4H-carborundum, fluorine interstitial defect, 4H polytype, charge +1, no free-carrier scattering, 1e20 defects/cm³, averaged over directions
functional: PBEsol (partly with r²SCAN force constants) + T-matrix and Boltzmann transport
remark: the same calculation in r2SCAN missed its lab check on dopants that give free carriers; the defect's scattering is probably a little low; rough, as an atom is too loosely held to be harmonic
suppression of the phonon thermal conductivity at 300 K: 45 %
excess thermal resistivity at 300 K: 1.9 m K/kW

reaction Rh(acac)(CO)2* + O* → Rh(CO)2* + CH3C(O)2CHC(CH3)O* on Rh(211) precovered with 7.9 O per nm², 1.78 nm² cell, acac: acetylacetonate
functional: rev-vdW-DF2
remark: this method missed its lab check on clean surfaces' barriers; the surface itself rearranges; the layer rearranges into a higher form than its reference, and a lower one may exist; the barrier may be too low, as DFT didn't follow the whole path; DFT didn't follow the whole path
ETS − EIS, with the reactants adsorbed separately as the initial state: 1.15 eV

rutile (titanium(IV) oxide), palladium on the titanium site, net spin 2 μB at charge +2 and 1 μB at charge +1
functional: DD-r²SCAN
remark: the same atoms are lower as another defect; depends on the cell's size
mass-weighted structural difference ΔQ = (Σ mi ΔR_i²)^½ between charge states +2 and +1: 3.21 amu^½ Å
largest atom displacement on changing charge state, +2/+1: 0.19 Å

c-[C(CH2)CCCHCH(O)]* + O* → c-[C(CH)CCCHCH(O)]* + OH* on Ir(100)
functional: rev-vdW-DF2
remark: not checked against measurements
reaction energy for separately adsorbed reactants and products: 0.23 eV

the reactant complex of the gas-phase ligand exchange TiH2Br2 + AlH3 → TiH3Br + AlH2Br, singlet
functional: PBE0-D3(BJ)//ωB97X-D3(BJ)
remark: not checked against measurements
relative enthalpy ΔH at 298 K (isolated reactants taken as zero): -169.7 kJ/mol

CH3OH adsorbed on the Mo(110) surface with 2.3 preadsorbed acetylacetonate ligands per nm², 1.75 nm² cell, acac: acetylacetonate
functional: RPBE//rev-vdW-DF2
remark: the same calculation in rev-vdW-DF2 missed its lab check on clean surfaces; the layer has a lower arrangement that the search missed; the clean surface's cell may differ in width
shift in adsorption energy vs. the clean surface (positive if weaker): 0.36 eV

[Sn(C2O4)2]²⁻ in aqueous solution, distorted seesaw, singlet, ligand bound by 4 carboxyl O; ligand, in any protonation state: oxalate
functional: ωB97M-V/SMD//B3LYP-D4 with no outer waters
lowest Wiberg bond index (WBI) among the Sn–carboxyl O bonds: 0.31
largest Wiberg index of the Sn–O bonds to carboxyl donor atoms: 0.40

TiSi (titanium monosilicide) (No. 62), vacancy-assisted gold migration, on Si's site, paired with a vacancy of Si, axes b < c < a, rich limits set by the pure elements or spontaneous vacancies, ignoring other compounds
functional: optB86b-vdW on r²SCAN geometries
remark: the same calculation in r2SCAN missed its lab check; diffusion in real samples may be far faster
activation energy for diffusion including vacancy formation in the titanium-rich limit: 4.08 eV
activation energy for diffusion including vacancy formation in the silicon-rich limit: 5.62 eV

(110) superlattice composed of the perovskites BaTiO3 and CaTiO3, 1 and 1 cation planes in turn, stress-free, space group Amm2, pseudocubic axes a ≤ b, single domain at 0 K and fixed strain
functional: PBEsol
remark: the same calculation in r2SCAN+rVV10 missed its lab check; functionals give different forms of the perovskite cell; the cell is polar, so this may be a frozen ferroelectric's response
mean static relative permittivity: 37.7
static εr normal to the layers: 33.3
static dielectric constant along a: 46.5
static permittivity in the b direction: 17.0
total (ionic + electronic) dielectric constant in the c direction: 49.6

an O vacancy near the interface of amorphous HfO2 on amorphous SiO2, 0.6 Å into the amorphous HfO2 from interface 2, total charge +2, reaction: H in the O vacancy + H on a nearby anion → the vacancy + H2
functional: HSE06 + transition-state theory with a kT/h prefactor
remark: one path at one site in one model; may include a change elsewhere in the stack; the products have a lower arrangement; not checked against measurements
common logarithm of the zero-point-corrected back-reaction rate in s⁻¹ at 125 °C: -0.7
common logarithm of the zero-point-corrected back-reaction rate in s⁻¹ at 400 °C: 5.1

SiO2 on (11-20)-oriented SiC (4H polytype), Si atom (bonded to 3 O at 1.62 to 1.64 Å and 1 Si at 2.52 Å; 1.4 Å from the defect's centre; 3.1 Å into the amorphous SiO2 from the interface) at an O vacancy (charge 0; 2.2 Å into the amorphous SiO2 from the interface) in a stack
functional: PBEsol ΔSCF on HSE06 geometries
remark: atoms' shifts narrowly missed their lab check; one small model of the interface; the frozen core made Si's shifts 12% too large in test molecules; includes this model's interface dipole
ΔEB(Si 2p) relative to the mean EB inside the 4H-SiC without the defect: 1.70 eV
initial-state (IS) core-level shift ΔEIS of Si 2p, with the mean binding energy inside defect-free 4H-SiC taken as zero: 0.95 eV
core-hole screening component of the silicon 2p XPS shift from the mean peak position inside the 4H-SiC without the defect: 0.75 eV

wurtzite ZnO (P63mc), N on O's site next to interstitial Zn, charge +1, C1 symmetry, local vibrational mode: the 2nd highest of 3 found about its light atoms
functional: PBEsol at r²SCAN's lattice
remark: its lab check passed, but had no case like this; may lie within the host's longitudinal optical band
ν_harm: 582 cm-1

hydroxylated β-Ga2O3(010) with 5.8 terminal and 5.8 bridging OH/nm², reaction O-H* + ZrCl4 → O-ZrCl3* + HCl (first ligand exchange), 1.37 nm² cell
functional: HSE06-D3(BJ)//r²SCAN+rVV10
remark: r2SCAN+rVV10 missed its lab check on barriers; other bonds change too; the path ends above the lowest product, and the step's own rise may be far lower
overall activation energy, largest rise from any state to a later one, with desorption included: 0.98 eV

reaction HfCp2NCl* → HfCp2N* + Cl* on Hf/N-terminated HfN(100)
functional: RPBE//rev-vdW-DF2
activation energy from the adsorbed reactant: 1.20 eV

HfB2 (P6/mmm), added V atom, having taken the site of one B, which it pushed off
functional: r²SCAN
local magnetic moment on V: 0 μB
relaxation volume: 27.5 Å³
shortest V-B interatomic distance: 1.90 Å

In2O3 with an amorphous structure, In atom (with a share of the trapped electrons; neighbours O at 2.15, 2.20, 2.20, 2.27 and 2.37 Å; nearest metal In at 2.82 Å; 2.1 Å from the defect) at an O vacancy with one H 2.6 Å away (charge -1; as H on metal; the missing O was bonded to 4 In; the metals nearest to the vacant site are In at 1.8 Å, In at 2.1 Å, In at 2.3 Å, In at 3.0 Å and In at 3.9 Å)
functional: r²SCAN
remark: such values missed their lab check, which had only other elements; a learned potential made the glass; it may ionize in a larger cell; metals trap two of the electrons, and in HSE06 such forms are almost never as stable as charge +1; the sign means little, as η is near 1
¹¹⁵In quadrupolar coupling constant C_Q: -77 MHz
quadrupolar asymmetry parameter ηQ: 0.99

cobalt segregated at the Cu(111)∥Al-terminated wz-AlN(0001) coincidence interface, one solute atom per 0.72 nm², matched at 13:9 surface cells, rotated by 13.9°, AlN strained by -2.2% and -2.2%
functional: PBEsol
remark: the same calculation in r2SCAN missed its lab check; an idealized interface, with no sites tried inside the AlN; the host has moments that may be an artifact; the conductor would break within itself first; includes a transfer of charge that parted faces wouldn't have
free-surface minus interface segregation energy per solute atom (Rice-Wang, negative = embrittling), with the solute on the AlN fracture surface: 0.63 eV

Ga on Hf's site near the interface of amorphous HfO2 on amorphous InGaZn4O7, 2.1 Å into the amorphous HfO2 from interface 2, at a site bonded to 8 O
functional: HSE06
remark: one site in one model; this method missed its lab check
isotropic hyperfine coupling constant A_iso of the 17O nucleus with the most spin density, charge state +2: -47.3 MHz

EtSH adsorbed on α-cristobalite SiO2(101) with 4.9 NH2 per nm², coverage 0.61 per nm², intact
functional: r²SCAN+rVV10
remark: the surface is metastable, as it has a lower form
Bader net charge on the adsorbed molecule or its fragments: 0.01 e
adsorption-induced vacuum level shift: 0.18 eV

a-In-Ga-O (cation ratio In:Ga = 2:1), O atom (bonded to 2 In and 1 Ga; to 3 In and 1 Ga without the defect; 3.79 Å from the defect) at an O vacancy holding one H (charge +1; as H on metal; the missing O was bonded to 4 In; nearest metals In at 2.0 Å, In at 2.3 Å, In at 2.4 Å, In at 2.5 Å and In at 3.3 Å)
functional: r²SCAN
remark: not checked against measurements; a learned potential made the glass; includes a lasting rearrangement of the glass; without the cell's charged background, about 0.2 eV higher per unit of positive charge; with the core hole its sign may differ
initial-state chemical shift of the O 1s binding energy from its mean in the defect-free film: 0.18 eV
O 1s BE shift (initial state only, same atom, defective minus pristine): -0.07 eV

MgO (magnesium monoxide), technetium on the magnesium site, charge +2, spin 3/2, about Oh symmetry, nucleus: Tc with 6 O at 2.02 Å, part of the defect and with the most spin
functional: r²SCAN on HSE06 geometries
remark: not checked against measurements
⁹⁹Tc quadrupole coupling χ = eQV_zz/h: 0.00 MHz

SiClI(a) → SiI(a) + Cl(a) on Ti5Si3(0001)-Si/Ti
functional: r²SCAN+rVV10//rev-vdW-DF2
remark: not checked against measurements; run without spin, with rev-vdW-DF2's change with spin added; the program warned about an electronic state
reaction energy for separately adsorbed reactants and products: -1.00 eV

Ru(dmpd)2 adsorbed on Ru(10-15) precovered with 5.9 NH per nm², 1.69 nm² cell, dmpd: 2,4-dimethylpentadienyl
functional: rev-vdW-DF2
remark: this method missed its lab check on clean surfaces; the layer rearranges into a higher form than its reference, and a lower one may exist; an adsorbed state may be short-lived; the search may have missed a lower arrangement of the layer
shift in adsorption energy vs. the clean surface (positive if weaker): 2.94 eV

gas-phase ligand exchange SiH(N(CH3)2)3 + AlCl3 → SiHCl(N(CH3)2)2 + Al(N(CH3)2)Cl2
functional: r²SCAN-D4//ωB97X-D3(BJ)
remark: not checked against measurements
enthalpy of reaction at 298 K: 7.6 kJ/mol